Computed values

Calculations on N at the O position (N_{O}) in scheelite strontium tungstate (I41/a) with r²SCAN with HSE06 band edges (remark: further charges may be stable) yield a zero phonon line (electron capture at charge 0) of 3.45 eV, a relaxation energy (electron capture at charge 0) of 1.00 eV, a mean phonon energy (electron capture at charge 0) of 72 meV, a classical barrier to nonradiative capture (electron capture at charge 0) of 1.52 eV, an emission peak if radiative (electron capture at charge 0) of 2.46 eV and an emission width at 300 K (electron capture at charge 0) of 0.67 eV.

Calculations on Al at the Ti position (Al_{Ti}) in In2Ti2O7 (C2/m) with hybrid DFT (HSE06) yield a transition level above valence band (+2/+1) of 0.95 eV, a transition level below conduction band (+2/+1) of 3.91 eV, a transition level above valence band (+1/-1) of 1.30 eV and a transition level below conduction band (+1/-1) of 3.56 eV.

Calculations on a (21-1) slab of GdY15O24 (C2) (3 O termination above 3 O, 3 O, 3 O and 6 Y, from the bulk band edges) with DFT (r2SCAN) yield an electron affinity of 1.55 eV.

Calculations on Mo on the Te site (Mo_{Te}) in molybdenum ditelluride (MoTe2) (P-6m2) (2g (0, 0, 0.24), in the defect's most favourable growth limit) with r²SCAN+rVV10 with HSE06 band edges (remark: further charges may be stable) yield a formation energy with Fermi level at valence band top (charge +2) of 3.44 eV, a formation energy with Fermi level at valence band top (charge +1) of 3.83 eV, a formation energy with Fermi level at valence band top (charge 0) of 4.19 eV, a formation energy with Fermi level at valence band top (charge -1) of 4.99 eV and a formation energy with Fermi level at valence band top (charge -2) of 6.40 eV.

Calculations on a random alloy of GdTi0.875Al0.125O3 (Pnma) with r²SCAN+U yield an energy of formation of -3.56 eV/atom.

Calculations on a (111) slab of MgVO3 (Cmcm) (O termination above O and MgV) with DFT (r2SCAN) yield a surface energy of 0.83 J/m2.

With r²SCAN with HSE06 band edges, we obtain for P on S's site in Bi3In4S10 (P-1) (site 2i at 0.37 0.52 0.9, in the growth that favours it most) a formation energy with Fermi level in mid gap of 0.52 eV.

Calculations on Mg at the Al position (Mg_{Al}) in ordered Ga1.5Al0.5O3 (P-1) (Δμ at the growth limit of lowest defect ΔHf) with r²SCAN with HSE06 band edges (remark: further charges may be stable) yield a formation energy with Fermi level at valence band top (charge 0) of 1.99 eV and a formation energy with Fermi level at valence band top (charge -1) of 3.27 eV.